r2SCAN meta-GGA gives S transport along the (10$\bar{1}$2)/[1$\bar{2}$10] symmetric tilt grain boundary in hexagonal close-packed Ru (remark: this method missed its lab check) a segregation energy referenced to the solute's lowest-energy site in bulk Ru (negative values favor segregation) of -1.45 eV.
DFT (PBEsol) predicts that hydrogen diffusion along the CSL heterointerface of Ru(0001) and N-terminated TiN(111) (16:13 supercell match, relative rotation 13.9°, with the strain (0.3% and 0.3%) applied to TiN) (remark: the same calculation in r2SCAN missed its lab check; an idealized interface) has a segregation energy referenced to the solute's lowest-energy site in bulk Ru (negative values favor segregation) of 0.01 eV.
RPBE predicts that O diffusion along the coincidence interface of Ru(0001) with N-terminated WC-type TaN(0001) (16:13 supercell match, relative rotation 13.9°, with the strain (2.2% and 2.2%) applied to TaN) (remark: the same calculation in r2SCAN missed its lab check; an idealized interface) has a segregation energy referenced to the solute's lowest-energy site in bulk Ru (negative values favor segregation) of -2.13 eV.